1. SnZn2SiAs4 [I-4]: r2SCAN+rVV10 mass per unit volume 5.20 g/cc, energy above the convex hull of competing phases 7 meV per atom, cohesive energy of the solid 3.24 eV per atom
2. KGa2Mo6N9 [P-6]: r2SCAN mass per unit volume 6.57 g/cc, energy above the convex hull of competing phases 211 meV per atom, cohesive energy of the solid 5.01 eV per atom, N(EF) 0.27 per eV per atom
3. Y2Sc2Zr3Ta4C8 [C2/m]: r2SCAN mass per unit volume 7.71 g/cc, energy above the convex hull of competing phases 83 meV per atom, cohesive energy of the solid 7.34 eV per atom, N(EF) 0.49 per eV per atom
4. Ti2MnLaO6 [Pmc21]: r2SCAN mass per unit volume 5.60 g/cc, energy above the convex hull of competing phases 78 meV per atom, cohesive energy of the solid 6.49 eV per atom, N(EF) 0.28 per eV per atom
5. AlRe3Hf2 [P63/mmc]: r2SCAN mass per unit volume 15.44 g/cc, cohesive energy of the solid 7.03 eV per atom, N(EF) 0.365 per eV per atom
6. Zr8CsSe9 [P-6m2]: r2SCAN mass per unit volume 6.72 g/cc, cohesive energy of the solid 5.35 eV per atom, N(EF) 0.241 per eV per atom
7. In2ZnNb4C2 [R3m]: r2SCAN mass per unit volume 7.89 g/cc, energy above the convex hull of competing phases 95 meV per atom, cohesive energy of the solid 5.62 eV per atom, N(EF) 0.51 per eV per atom
8. chalcopyrite ZnGeN2: r2SCAN mass per unit volume 6.04 g/cc, energy above the convex hull of competing phases 6 meV per atom
9. Mn31SbO32 [Cm]: r2SCAN+U mass per unit volume 5.41 g/cc, energy above the convex hull of competing phases 62 meV per atom, N(EF) 0.05 per eV per atom
10. Zn10Zr4Sr3 [P-6m2]: r2SCAN+rVV10 mass per unit volume 5.48 g/cc, energy above the convex hull of competing phases 12 meV per atom, cohesive energy of the solid 3.05 eV per atom, N(EF) 0.54 per eV per atom
11. AlMgGdO4 [Pnma]: r2SCAN mass per unit volume 6.24 g/cc, energy above the convex hull of competing phases 115 meV per atom, cohesive energy of the solid 6.25 eV per atom
12. Al7Ga5Mo16B16 [Cmm2]: r2SCAN mass per unit volume 7.42 g/cc, energy above the convex hull of competing phases 89 meV per atom, cohesive energy of the solid 5.54 eV per atom, N(EF) 0.31 per eV per atom
13. La2OSe2 [P21/c]: r2SCAN mass per unit volume 5.66 g/cc, cohesive energy of the solid 5.98 eV per atom
14. InPt8Ti7Si8 [F-43m]: r2SCAN mass per unit volume 9.03 g/cc, energy above the convex hull of competing phases 58 meV per atom, cohesive energy of the solid 5.86 eV per atom, N(EF) 0.49 per eV per atom
15. ReAsS [Pmn21]: r2SCAN mass per unit volume 9.89 g/cc, energy above the convex hull of competing phases 106 meV per atom, cohesive energy of the solid 4.77 eV per atom, N(EF) 0.03 per eV per atom
16. PdMgTeO6 [P312]: r2SCAN mass per unit volume 5.82 g/cc, energy above the convex hull of competing phases -12 meV per atom, cohesive energy of the solid 4.14 eV per atom
17. Sn2InCuCo2Ta2Hf [Amm2]: r2SCAN mass per unit volume 11.80 g/cc, cohesive energy of the solid 4.94 eV per atom, N(EF) 0.55 per eV per atom
18. ScCu2YS4 [P21/m]: r2SCAN mass per unit volume 4.15 g/cc, energy above the convex hull of competing phases 19 meV per atom, cohesive energy of the solid 5.00 eV per atom
19. WTa4C5 [I4/m]: r2SCAN mass per unit volume 14.67 g/cc, energy above the convex hull of competing phases 91 meV per atom, cohesive energy of the solid 8.28 eV per atom, N(EF) 0.33 per eV per atom
20. AlBiSr2O6 [P21/c]: r2SCAN mass per unit volume 6.72 g/cc, energy above the convex hull of competing phases 21 meV per atom, cohesive energy of the solid 5.14 eV per atom
21. Pd6YKSe8 [Pm-3]: r2SCAN mass per unit volume 6.71 g/cc, energy above the convex hull of competing phases 67 meV per atom, cohesive energy of the solid 3.85 eV per atom
22. Tb18Pb8I18Cl [P-3m1]: r2SCAN+rVV10 mass per unit volume 7.22 g/cc, energy above the convex hull of competing phases 20 meV per atom, N(EF) 0.19 per eV per atom
23. Ti8Na2Cs3O18 [Pm]: r2SCAN mass per unit volume 4.14 g/cc, energy above the convex hull of competing phases 48 meV per atom, cohesive energy of the solid 5.97 eV per atom, N(EF) 0.22 per eV per atom
24. Hf3OTe2 [Immm], no spin: r2SCAN+rVV10 mass per unit volume 10.36 g/cc, cohesive energy of the solid 5.81 eV per atom, N(EF) 0.42 per eV per atom